1. amorphous Al2SiO5, reaction Al-O + NH3 → Al-NH2 + H-O of one molecule with one Al-O bond, at one 1.8 Å bond picked as typical, with the attacked Al bonded to 4 O, and the leaving O to 3 Al at angles of 123° and 127° to the bond, at the transition state: r2SCAN+rVV10 (remark: a learned potential made the glass; other bonds change too; the attacked bond doesn't fully break) atoms-in-molecules (AIM) charge on the Al undergoing attack 2.51 e, q_Bader(leaving O) -1.58 e, net Bader charge on the reacting molecule's N -1.67 e, Bader charge of the transferred hydrogen 0.63 e
2. vitreous Zr2Al2O7, reaction Al-O + H2 → Al-H + H-O of one molecule with one Al-O bond, at one 1.86 Å bond picked for a low transition state, with the attacked Al bonded to 5 O, and the leaving O to 2 Al and 2 Zr at angles of 90°, 132° and 140° to the bond, with the molecule beside it, before it reacts: r2SCAN+rVV10 (remark: a learned potential made the glass) atoms-in-molecules (AIM) charge on the Al undergoing attack 2.50 e, q_Bader(leaving O) -1.52 e, net Bader charge on the reacting molecule's attacking H -0.14 e, Bader charge of the transferred hydrogen 0.08 e